Calculated properties

When the (11-20) surface of YSiO (space group R-3m) (7.5 Å film) is calculated with HISS, the electron affinity is 3.6 eV.
We ran HSE on a neutral tin monovacancy (V(Sn)) (site 1 of 2) in a sheet of Mg1 O4 Sn3 (32 atoms/cell) (remark: doubtful) and found that its ionization energy is 5.3 eV.
When a neutral rubidium monovacancy (V(Rb)) in Cl3 Cu1 Rb1 (space group I4/mmm, no. 139) (40 atoms/cell) is calculated with MS-PBEl (remark: doubtful), the largest spin moment on one atom is 0.317 μB.
When Nb5 O1 Se1 (space group Cmmm, no. 65) is calculated with r2SCAN+rVV10 (remark: doubtful: it includes the strain energy of another functional's geometry), the formation energy is -0.8 eV per atom.
We ran HSE on the (100) surface of Hf8C2N3 (space group C2/m) (10.5 Å film) and found that its density of states within about 0.2 eV of the Fermi level is 0.428 states/eV per atom.
We ran HSE on Co2 Ga4 Ru1 Y1(10-10) surface (space group R-3m, no. 166) (slab thickness = 4.7 Å) and found that its density of states within about 0.2 eV of the Fermi level is 0.292 states/eV per atom, its spin polarisation near the Fermi level is 11.25 % and its largest spin moment on one atom is 1.857 μB.
When a gold-on-palladium substitution (Au(Pd)) in Pd1 Sb1 Sr1 (space group P63/mmc, no. 194) (sublattice concentration 1/12) is calculated with r²SCAN, the substitution energy is -0.1 eV.
When Sn1 Ta3 (space group Pm-3n, no. 223) is calculated with r2SCAN+rVV10, the density of states within about 0.4 eV of the Fermi level is 0.925 states/eV per atom.
When Fe2 Mn5 Ni3 (space group P4/mmm, no. 123) is calculated with r²SCAN (remark: doubtful: it relaxed to a cell whose proportions differ from the given one's by over 8%), the volume is 13 Å³ per atom.
We ran GGA-PBEsol on a neutral cobalt monovacancy (V(Co)) in C1 Co1 Rh1 Y2 (space group P4/mmm, no. 123) (30 atoms/cell) and found that its density of states within about 0.4 eV of the Fermi level is 0.655 states/eV per atom.
When Cu4 Pt1 Rh1 (space group P4/mmm, no. 123) is calculated with TM (remark: doubtful: it includes the strain energy of another functional's geometry), the formation energy is 0.0 eV per atom.
When the (11-20) surface of BaMgBiH (space group P3m1) (7.2 Å film) is calculated with GGA-PBEsol, the ionization energy is 4.2 eV.